Task: estimate the HSE06 hybrid DFT result for an As vacancy near the interface of Al2O3 on Ga-terminated GaAs(001) (4.7 Å into the GaAs from interface 1, the upper cation-terminated (001) face of GaAs against Al2O3, at a site bonded to 4 Ga) (remark: one site in one model; a metastable level; a nearby site is lower; a lower state of another sort isn't counted; this method missed its lab check).
Answer: optical (vertical) defect level for charge +3 → +2, referenced to the valence band edge of GaAs 0.43 eV, lattice relaxation energy following the vertical +3 → +2 transition 0.35 eV, optical (vertical) defect level for charge +2 → +3, referenced to the valence band edge of GaAs -0.52 eV, lattice relaxation energy following the vertical +2 → +3 transition 0.59 eV and mass-weighted structural difference between the equilibrium geometries in charge states +3 and +2 5.4 amu^½ Å

Task: estimate the HSE06 hybrid DFT result for a Ga vacancy near the interface of HfO2 on GaAs(110) (5.0 Å into the GaAs from interface 2, the lower (110) face of GaAs against HfO2, at a site bonded to 4 As) (remark: one site in one model; a metastable level; the defect moves or rebonds away from this site; this method missed its lab check; includes rebonding).
Answer: optical (vertical) defect level for charge +3 → +2, referenced to the valence band edge of GaAs 0.67 eV, lattice relaxation energy following the vertical +3 → +2 transition 0.46 eV, optical (vertical) defect level for charge +2 → +3, referenced to the valence band edge of GaAs -0.49 eV, lattice relaxation energy following the vertical +2 → +3 transition 0.71 eV and mass-weighted structural difference between the equilibrium geometries in charge states +3 and +2 28.7 amu^½ Å